Computed values

| Compound | Symmetry | Functional | Remark | MgIn2S4–MgAl2S4 mixing energy (P-42m endmembers as reference) [meV per atom] |
|---|---|---|---|---|
| MgAlInS4 | P222 | AM05 | doubtful: it includes the strain energy of another functional's geometry | -4.456 |